Computed values

CsRbCdPb intermetallic (space group Ama2, No. 40) | PBEsol+D3(BJ) (remark: doubtful: it includes the strain energy of another functional's geometry) | Cs$_{2}$CdPb–Rb$_{2}$CdPb mixing energy (Cmcm endmembers as reference) 3.058 meV atom⁻¹
SnHfS$_{3}$Te (space group Cm, No. 8), V$_{\mathrm{S}}^{0}$ center (site 6 of 6), 24-atom cell | rev-vdW-DF2 | near-Fermi-level density of states (DOS, window half-width ≈ 0.4 eV) 0.331 states/eV per atom
Ca$_{2}$PdAl$_{3}$ intermetallic (space group P6$_{3}$/mmc, No. 194), Sr$_{\mathrm{Ca}}$ center, 1 in 12 | DFT (LDA) | near-Fermi-level density of states (DOS, window half-width ≈ 0.4 eV) 0.442 states/eV per atom
YLaBC$_{2}$ (space group I4mm, No. 107), V$_{\mathrm{La}}^{0}$ center, 25-atom cell, from the pure elements | PET-OMAD-S (machine-learned potential) | defect formation energy 2.72 eV
KNaCdSnS4 (space group I-4), (100) surface, 7.0 Å film | DFT-PBEsol | E$_{vac}$ − E$_{VBM}$ 6.07 eV
Nb$_{6}$CN$_{2}$ (space group P312, No. 149), O$_{\mathrm{N}}$ center (site 2 of 2), 1 in 6 | DFT-PBEsol | near-Fermi-level density of states (DOS, window half-width ≈ 0.4 eV) 0.366 states/eV per atom
Ga$_{2}$ZnMg$_{3}$P$_{2}$N$_{8}$ (space group P1, No. 1) | DFT-HSE06 | conduction-band effective mass 0.33 mₑ
Y$_{2}$ScRh$_{3}$ intermetallic (space group P4/mmm, No. 123), (110)-oriented surface, 9.3 Å film | WC | computed electronic band gap 0.00 eV
cesium rubidium lanthanum oxide (CsRbLa$_{2}$O$_{4}$) (space group P$\bar{6}$m2, No. 187), (11$\bar{2}$0)-oriented surface, 7.4 Å film | DFT-HSE06 | γ$_{surf}$ 0.58 J/m^2
RhPt2Zn (space group I4/mmm), (100) surface, 7.7 Å film | DFT-HSE06 | magnetic moment per atom 0.25 μB/atom
ScCu5Ga6Si (space group P1), far pair | DFT-r2SCAN | shortest Si–Si distance 4.181 Å
tungsten titanium oxide (WTi$_{2}$O$_{6}$) (space group P$\bar{3}$1m, No. 162), (10$\bar{1}$0)-oriented surface, 12.9 Å film | DFT-HSE06 (remark: doubtful: it includes the strain energy of another functional's geometry) | γ$_{surf}$ 1.14 J/m^2
sodium gallium iodide (Na$_{4}$GaI$_{5}$) (space group C2/m, No. 12), (100)-oriented surface, 19.7 Å film | DFT-PBEsol | E$_{vac}$ − E$_{VBM}$ 4.83 eV
B2 RhAl (space group Pm-3m) | DFT (LDA) | near-Fermi-level density of states (DOS, window half-width ≈ 0.4 eV) 0.312 states/eV per atom
hexagonal VB$_{2}$, Cl$_{\mathrm{B}}$ center, 1 in 16 | GAM (remark: doubtful: it relaxed to a cell whose proportions differ from the given one's by over 8%) | substitution energy 11.39 eV
Cu2UP2O10 (space group No. 12), point defect N_O (site 4 of 4), substituted fraction x = 1/20 | r2SCANh | computed ε(lowest unoccupied) − ε(highest occupied) 2.444 eV | total magnetic moment per cell 1 μ_B | maximum local spin moment 0.766 μ_B
Ti$_{3}$Sn intermetallic (space group Cmcm, No. 63), (010)-oriented surface, 10.4 Å film | HSEsol (remark: doubtful: it includes the strain energy of another functional's geometry) | γ$_{surf}$ 1.94 J/m^2
Ge7C (space group Pm), Al substituting for Ge (site 3 of 7), 1 in 28 | DFT (LDA) (remark: doubtful: it includes the strain energy of another functional's geometry) | substitution energy -0.21 eV
(100)-oriented Pb$_{3}$SeTe$_{2}$ surface (space group Pmmn, No. 59), 4.5 Å film | DFT-r2SCAN | computed direct band gap 1.450 eV
ScCo2BSi (space group I4mm), (100) surface, 3.6 Å film | GAM | near-Fermi-level density of states (DOS, window half-width ≈ 0.2 eV) 0.592 states/eV per atom
Nb$_{2}$Cs$_{5}$S$_{4}$Cl$_{9}$ (space group Immm, No. 71), I$_{\mathrm{Cl}}$ center (site 2 of 3), 1 in 18 | r2SCANh | computed largest E$_{g}$ near the Fermi energy 2.728 eV | computed ε(lowest unoccupied) − ε(highest occupied) 2.728 eV
TiRuAgAl intermetallic (space group I$\bar{4}$m2, No. 119), (100)-oriented surface, 7.5 Å film | DFT-PBEsol | work function φ 4.25 eV
Ti$_{3}$CoPd$_{2}$ intermetallic (space group P4/mmm, No. 123) | SOGGA (remark: doubtful: it includes the strain energy of another functional's geometry) | formation energy per atom -0.49 eV atom⁻¹
Rb2ZrCl4Br2 (space group I4/m) | GAM (remark: doubtful) | harmonic average of the effective mass of holes over crystal directions 2.495 mₑ